| crystal | space group | case | theory | result |
|---|---|---|---|---|
| paralaurionite (lead chloride hydroxide) | - | chlorine monovacancy | r2SCAN+rVV10 with HSE06 band edges | ε(+1/0) − E_v 2.86 eV; E_c − ε(+1/0) 0.92 eV |
| Sr2Zn2O2SeS | P3m1 | nitrogen substituting for oxygen, site 1c at 2/3 1/3 0.43, in the growth that favours it most | r2SCAN with HSE06 band edges | E_f(q = +1, E_F = E_VBM) 2.74 eV; E_f(q = 0, E_F = E_VBM) 3.01 eV; E_f(q = -1, E_F = E_VBM) 4.70 eV |